Simulation summary

compound  space group  case  functional  result
GaAuHf₄N₂  P6̄m2  Ge substituting for Ga (GeGa), 1 in 4  SevenNet-0 (machine-learned potential)  substitution energy -0.33 eV
Hf₄CN₃  P3̄m1  -  r2SCAN  lattice constant a 3.167 Å; lattice constant c 10.92 Å; density 13.45 g/cm³; mean distance to the nearest neighbour 2.261 Å; shortest distance between two atoms 2.257 Å